Calculated properties

Calculations on Ir_Mo at the 71° mixed 1/2⟨111⟩ dislocation in Mo (#229) (Burgers vector 1/2⟨111⟩, line along ⟨111⟩, glide plane (110), one defect per 8.1 Å of line) with DFT (PBEsol) yield a bulk value of the shortest Ir bond length of 2.74 Å and a Lowdin charge of Ir, bulk of 0.24 e.